[HSEsol] K2HgCl4 [C2/m], (001) surface, 6.9 Å film: conduction band minimum below the vacuum level = 2.5 eV
[r²SCAN+D3(BJ)] AgCd2GaO4 [I-42m], (100) slab, slab thickness = 10.2 Å: conduction band minimum below the vacuum level = 6.1 eV
[HSE12s] Rb2KOCl [Cmcm], (110) slab, slab thickness = 3.9 Å: conduction band minimum below the vacuum level = 0.9 eV
[HSE06 hybrid DFT] TiVO4 [Imm2], (010) slab, slab thickness = 9.4 Å: conduction band minimum below the vacuum level = 4.3 eV
[DFT (PBEsol)] Sr2CaI6, S_I defect (next to 2 Ca and 1 Sr) in a sheet, 1 of 18 replaced: conduction band minimum below the vacuum level = 5.4 eV
[DFT-LDA] Pt3S2Te4, sheet: conduction band minimum below the vacuum level = 4.5 eV
[HISS] H2Cd2O3 [P-3m1], free-standing 2D crystal, 1L: conduction band minimum below the vacuum level = 1.8 eV
[HSE06 hybrid DFT] Hg2SiTe4 [I-42m], (101) surface, 11.1 Å film: conduction band minimum below the vacuum level = 3.8 eV
[HSE06 hybrid DFT] Cs2Ga2As2O [C2/m], (110) slab, slab thickness = 3.8 Å: conduction band minimum below the vacuum level = 1.5 eV
[r²SCAN+D3(BJ)] LiScSi2O6 pyroxene [C2/c], (001) slab, slab thickness = 5.0 Å: conduction band minimum below the vacuum level = 2.7 eV
[HSE12+SOC] La2PtN2 [I4/mmm], (110) slab, slab thickness = 10.5 Å: conduction band minimum below the vacuum level = 2.7 eV
[HISS+SOC] Bi5SbS4Te5 [Cm], free-standing 2D crystal, thickness of 2 layers: conduction band minimum below the vacuum level = 5.5 eV
[HSE06 hybrid DFT] diyttrium tritelluride (Y2Te3) [Fddd], (100) slab, slab thickness = 8.6 Å: conduction band minimum below the vacuum level = 3.9 eV
[HISS] ordered In0.25Al0.75P0.25As0.75 [R3m], (11-20) slab, slab thickness = 8.1 Å: conduction band minimum below the vacuum level = 3.9 eV
[DFT-LDA] aluminium monoxycarbide (Al2CO) [I-42d], (110) slab, slab thickness = 4.7 Å: conduction band minimum below the vacuum level = 4.6 eV
[LDA+U] CoI2O6 [P21], (100) slab, slab thickness = 10.8 Å: conduction band minimum below the vacuum level = 4.1 eV
[WC] MnPbTeO6 [P312], (11-20) slab, slab thickness = 10.2 Å (remark: not the ground state): conduction band minimum below the vacuum level = 5.4 eV
[PBEsol+D3(BJ)] RbAu2PSe4 [I222], (001) slab, slab thickness = 13.1 Å: conduction band minimum below the vacuum level = 3.4 eV
[HSE06 hybrid DFT] ordered NaNbSe1.5S0.5 [P3m1], (11-20) slab, slab thickness = 8.7 Å: conduction band minimum below the vacuum level = 3.9 eV
[r2SCAN meta-GGA] half-Heusler ZrPdGe, (110) slab, slab thickness = 10.8 Å: conduction band minimum below the vacuum level = 3.9 eV
[DFT (PBEsol)] Cs2PdBi2 [Cmcm], (010) slab, slab thickness = 7.6 Å: conduction band minimum below the vacuum level = 2.1 eV
[r2SCAN meta-GGA] CsNa2F3 [Immm], (010) slab, slab thickness = 4.6 Å: conduction band minimum below the vacuum level = 0.6 eV
[DFT (PBEsol)] Sr3In2P4 [Pnnm], (001) slab, slab thickness = 4.3 Å: conduction band minimum below the vacuum level = 2.8 eV
[AM05] NaLaTiO4 [P4/nmm], (100) slab, slab thickness = 7.5 Å: conduction band minimum below the vacuum level = 1.8 eV
[r2SCAN meta-GGA] Ba2TlPCl2 [P-6m2], (11-20) slab, slab thickness = 8.9 Å: conduction band minimum below the vacuum level = 2.2 eV
[HSE06 hybrid DFT] ordered Mg0.5Cd0.5S, (010)-oriented film, thickness of about 13 Å, with substitution of the outermost Mg by Zn: conduction band minimum below the vacuum level = 4.6 eV
[DFT (PBEsol)] Cs2Pb2STe2 [C2/m], (010) slab, slab thickness = 10.5 Å: conduction band minimum below the vacuum level = 2.4 eV
[HISS] MnSe2O5 [C2/c], (001) slab, slab thickness = 12.7 Å: conduction band minimum below the vacuum level = 2.4 eV
[HISS] palladium(IV) fluoride (PdF4) [Cmce], free-standing 2D crystal, thickness of 2 layers (remark: doubtful): conduction band minimum below the vacuum level = 10.0 eV
[r²SCAN+D4] LiBeAs [P63mc], (11-20) slab, slab thickness = 7.7 Å: conduction band minimum below the vacuum level = 2.9 eV
[AM05] CaMgP2Se6, Va_Se⁰ defect in a sheet, simulation box of 30 atoms (remark: doubtful): conduction band minimum below the vacuum level = 4.0 eV
[TASK] CsVO3 [Pbcm], (010) surface, 6.1 Å film: conduction band minimum below the vacuum level = 2.3 eV